First-principles data

Task: estimate the r2SCAN+rVV10 result for single O2 molecule + free-standing graphene with a 6-atom, single-hexagon pore (physisorbed) (remark: the molecule can also react with the sheet).
Answer: largest displacement of an atom of the sheet 0.02 Å, net spin moment 2 μB, size of the largest atomic moment that opposes the main one (in its PAW sphere) 0.58 μB and size of the largest atomic moment (in its PAW sphere) 0.85 μB

Task: estimate the r2SCAN+rVV10 result for one H2 molecule on a free-standing h-BN monolayer with a pore of four hexagons fused like pyrene (16 atoms removed), each of the 10 pore-edge atoms saturated by one H (upper-side physisorption minimum, relaxed defect with inequivalent faces (one labelled upper)).
Answer: largest displacement of an atom of the sheet 0.24 Å and net spin moment 0.00 μB